Simulation summary

Ga3AlP4 in Cm, -2% biaxial strain in the (010) plane
functional: r2SCAN meta-GGA
longest distance from Ga to its first shell of neighbours: 2.352 Å
strain normal to the (010) plane: 1.181 %

GaAl3As4 in P2/m
functional: GGA-PBE
volume: 19.0 Å³/atom

Ge2As2Te5 in P-3m1, #164, -1% biaxial strain in the (0001) plane
functional: rev-vdW-DF2
volume: 27.4 Å³/atom

Zr2InC MAX phase
functional: r2SCAN meta-GGA
volume: 18.4 Å³/atom

zirconium arsenide ZrAs in P63/mmc, #194, started as NiAs type
functional: r2SCAN meta-GGA
density of states within about 0.2 eV of the Fermi level: 0.542 states/eV per atom
mean Fermi velocity: 4.604 10⁵ m/s

BSb, free-standing 2D crystal
functional: GGA-PBEsol
mean distance to the nearest neighbour: 2.297 Å
height between the outermost atoms: 4.214 Å
lattice constant a: 3.141 Å
mean distance from the B site to its 6 nearest neighbours: 2.297 Å

In2AsSb in P-4m2
functional: RPBE+D3
remark: without LO-TO splitting
top optical phonon: 189 cm-1

orthorhombic ZnSb, -2% uniaxial strain along [100]
functional: HSE06 hybrid DFT
calculated band gap: 0.62 eV
observed: unstrained ZnSb (orthorhombic, Pbca): band gap 0.56 eV (0 K)